Computed values

Calculations on the (001) surface of UMn4P2 (P42/mnm) (3.6 Å film) with GGA-PBEsol (remark: doubtful) yield a vacuum work function of 4.5 eV.
Calculations on Hf6PtSn intermetallic (Pm-3, cubic) with HSE06 yield a D(E) averaged from about 0.4 eV below to about 0.4 eV above EF of 0.640 states/eV per atom.
With vdW-DF-C09, we obtain for Ti3Pt intermetallic (Pm-3n, cubic) a D(E) averaged from about 0.4 eV below to about 0.4 eV above EF of 1.248 states/eV per atom.
With PET-OMat-S (machine-learned potential), we obtain for MgLi2SiSeS3 (Cm) a Hill-averaged shear modulus GH of 19.66 GPa, a modulus of elasticity (Hill average) of 50.93 GPa, a maximum zone-centre vibrational frequency of the computational cell of 502.8 cm^-1, an E_mix (ref. MgLi2SiS4 and MgLi2SiSe4, both I-42m) of 3.606 meV/atom, a polycrystalline Poisson's ratio ν (Hill average) of 0.295 and a polycrystalline longitudinal elastic wave velocity vl of 5.347 km s⁻¹.
With r²SCAN, we obtain for the point defect Hf_{Pt}× in HfPtNiZn intermetallic (I-4m2, tetragonal) (32-atom supercell, elemental reference states) a ΔEf of 3.2 eV.
Calculations on the point defect S_{Te} (site 1 of 2) in GeLa8P3Te4 (R-3m, rhombohedral) (1 out of 8) with GGA-PBEsol yield a D(E) averaged from about 0.4 eV below to about 0.4 eV above EF of 0.371 states/eV per atom.
Calculations on RuIr4Co3 intermetallic (P4/mmm, tetragonal) with PET-OMat-S (machine-learned potential) yield a B0 of 251 GPa.
With HSE06, we obtain for the (001) face of ordered Rb0.5Li0.5Br (Immm, orthorhombic) (film 7.7 angstroms in thickness) an average nearest-neighbor distance ⟨dNN⟩ of 2.769 Å, a height difference between the highest and lowest nuclei in the film of 5.842 Å and a minimum distance between any two atoms of 2.510 Å.
Calculations on Na (Im-3m, cubic) with HSE06 (remark: doubtful) yield a D(E) averaged from about 0.4 eV below to about 0.4 eV above EF of 0.488 states/eV per atom.
With GGA-PBEsol, we obtain for a (110) film of MgAuIn (about 9 Å thick) a lattice constant a of 4.543 Å, a unit-cell edge length b of 6.425 Å, an average nearest-neighbor distance ⟨dNN⟩ of 2.730 Å and a thickness between the outermost atoms of 7.023 Å.
Calculations on P2Pd7SnTe2 (I4/mmm, tetragonal) with r²SCAN+SOC yield a D(E) averaged from about 0.4 eV below to about 0.4 eV above EF of 0.384 states/eV per atom.
With WC, we obtain for the strontium iron cobalt oxide Sr3Fe2CoO9 (P-3m1, trigonal) a D(E) averaged from about 0.4 eV below to about 0.4 eV above EF of 0.336 states/eV per atom, a near-EF spin polarization of -50.41 % and a maximum spin magnetic moment on a single atom of 2.712 μB.
With LDA, we obtain for the (001) face of zirconium nickel phosphide ZrNi4P2 (P42/mnm, tetragonal) (film 7.1 angstroms in thickness) a vacuum work function of 4.8 eV.
Calculations on the point defect As_{i}× in AsLa8S3Te4 (R-3m, rhombohedral) (32-atom simulation cell) with BEEF-vdW yield a D(E) averaged from about 0.4 eV below to about 0.4 eV above EF of 0.537 states/eV per atom.
With GGA-PBEsol, we obtain for the point defect Al_{Zn} (site 1 of 3) in ordered Mg1.5Zn1.5La (R3m, rhombohedral) (1 out of 12) a substitutional energy of 0.2 eV.
With HSE06, we obtain for the (110) face of tantalum titanium vanadium carbide Ta3TiVC5 (I4mm, tetragonal) (film 8.7 angstroms in thickness) a calculated Eg of 0.0 eV.